DFT results

## FeCo2Pt in Pmmm
DFT-PBEsol results
length of lattice vector a: 2.607 Å
unit cell dimension b: 3.521 Å
cell parameter along the c axis: 5.191 Å
mass density: 12.85 g/cm³
nearest-neighbor distance averaged over all atoms: 2.471 Å

## ordered RuBr1.5I1.5 in Amm2, No. 38, +1.2% biaxial strain in the (100) plane
PBE+D3(BJ) results
length of lattice vector a: 5.959 Å
unit cell dimension b: 11.62 Å
cell parameter along the c axis: 6.749 Å
mass density: 5.847 g/cm³
nearest-neighbor distance averaged over all atoms: 2.581 Å
shortest Ru–X distance (X in the first shell): 2.538 Å

## MoP (molybdenum phosphide) in P-6m2, No. 187, at 2.5 GPa
DFT-PBEsol results
length of lattice vector a: 3.194 Å
cell parameter along the c axis: 3.168 Å
mass density: 7.529 g/cm³
nearest-neighbor distance averaged over all atoms: 2.431 Å
shortest Mo–X distance (X in the first shell): 2.431 Å
longest center-to-vertex distance in the Mo coordination polyhedron: 2.431 Å
measured: MoP (P-6m2) at ambient pressure: density = 7.34 g/cm³; MoP (WC type, P-6m2) at ambient pressure: a = 3.23, c = 3.2 Å

## AlAg in C2/m, No. 12
DFT-PBE results
length of lattice vector a: 9.727 Å
unit cell dimension b: 2.942 Å
cell parameter along the c axis: 4.782 Å
mass density: 6.601 g/cm³
nearest-neighbor distance averaged over all atoms: 2.784 Å
angle between the a and c axes of the conventional cell: 97.41 deg

## MoAg in Cmmm, No. 65
DFT-PBEsol results
length of lattice vector a: 3.701 Å
unit cell dimension b: 3.759 Å
cell parameter along the c axis: 4.514 Å
mass density: 10.78 g/cm³
nearest-neighbor distance averaged over all atoms: 2.638 Å
shortest Ag–X distance (X in the first shell): 2.638 Å

## TiNbSi4 in F222, No. 22, -1.5% uniaxial strain along [001]
DFT-PBEsol results
length of lattice vector a: 4.800 Å
unit cell dimension b: 8.270 Å
cell parameter along the c axis: 8.439 Å
mass density: 5.018 g/cm³
nearest-neighbor distance averaged over all atoms: 2.508 Å
shortest Nb–X distance (X in the first shell): 2.548 Å

## WNbS3Se, two-dimensional structure, +0.75% uniaxial strain in its plane, at right angles to a shortest lattice vector
DFT-PBE results
length of lattice vector a: 3.300 Å
unit cell dimension b: 5.780 Å
nearest-neighbor distance averaged over all atoms: 2.456 Å
vertical height h between the lowest and highest atoms: 3.272 Å
shortest Nb–X distance (X in the first shell): 2.451 Å
longest center-to-vertex distance in the Nb coordination polyhedron: 2.594 Å

## PbBr2 (lead(II) bromide) in Pnma, No. 62
rev-vdW-DF2 results
length of lattice vector a: 7.541 Å
unit cell dimension b: 4.464 Å
cell parameter along the c axis: 12.97 Å
mass density: 5.583 g/cm³
nearest-neighbor distance averaged over all atoms: 3.050 Å
shortest Pb–X distance (X in the first shell): 3.050 Å
measured: PbBr2 (orthorhombic, Pnma): density = 6.69 g/cm³ (298 K)

## BaSrHfTiO6 in Pmmm, No. 47, +1% biaxial strain in the (100) plane
DFT-PBEsol results
length of lattice vector a: 4.032 Å
unit cell dimension b: 5.744 Å
cell parameter along the c axis: 5.748 Å
mass density: 6.827 g/cm³
nearest-neighbor distance averaged over all atoms: 2.164 Å
shortest Ba–X distance (X in the first shell): 2.872 Å

## nitratine (sodium nitrate) in R-3c, No. 167
DFT (LDA) results
length of lattice vector a: 5.010 Å
cell parameter along the c axis: 15.51 Å
mass density: 2.511 g/cm³
nearest-neighbor distance averaged over all atoms: 1.458 Å
measured: a = 5.07, c = 16.82 Å (calcite type, 298 K), density = 2.29 g/cm³ (soda niter, from specific gravity)

## Rb3Co2F7 in Fmm2, No. 42
PBE+U results
length of lattice vector a: 5.941 Å
unit cell dimension b: 22.27 Å
cell parameter along the c axis: 5.938 Å

## HfZr2Ti2N5 in R3m, No. 160, +0.75% biaxial strain in the (0001) plane
DFT-PBEsol results
length of lattice vector a: 3.143 Å
cell parameter along the c axis: 37.98 Å
mass density: 8.077 g/cm³
nearest-neighbor distance averaged over all atoms: 2.198 Å
shortest N–X distance (X in the first shell): 2.142 Å
longest center-to-vertex distance in the N coordination polyhedron: 2.286 Å